First-principles data

TiHf2S2Se4 in C2 by DFT (LDA) (remark: doubtful: the gap is so narrow that the bands may be crossed or inverted) => calculated smallest direct gap 0.627 eV
RbScTe$_2$ in R-3m, No. 166, +1% uniaxial deformation along [1-100], cell otherwise fixed by DFT-HSE06 => calculated smallest direct gap 2.251 eV